crystal & system & method & average DOS within approximately ±0.2 eV of the Fermi level [states/eV per atom] \\
\hline
L12 LaPd$_{3}$ & (111) surface, 7.2 Å film & PBEsol & 0.441 \\
LiZn & (111) surface slab, about 14 Å thick & PBEsol & 0.402 \\